Computed values

| Crystal | Space group | System | Method | Remark | Result |
|---|---|---|---|---|---|
| Si3C | R3m | - | DFT-PBEsol | - | volume 14.1 Å³ per atom |
| NbW3S8 | Cm | sheet, 2 layers | DFT-r2SCAN | - | DOS near EF (about ±0.2 eV) 0.294 states/eV per atom |
| HfTiCSi | Pmc2_1 | - | PET-MAD-S 1.6 (machine-learned potential) | without LO-TO splitting | ω_max(Γ) 491 cm⁻¹ |
| IrPtSi2 | Pmn2_1 | (100)-oriented surface, 5.3 Å thick film | DFT-r2SCAN | - | work function φ 4.92 eV |